Simulation summary

Task: estimate the r²SCAN result for Al3 Bi2 Ga1 Sb2 [Fmm2] (under uniaxial strain of -3% in the [010] direction).
Answer: volume 30.2 Å³/atom

Task: estimate the vdW-DF-cx result for Cu1 La2 Ru1 Zn4 [Amm2] (remark: doubtful: it includes the strain energy of another functional's geometry).
Answer: formation energy -0.27 eV/atom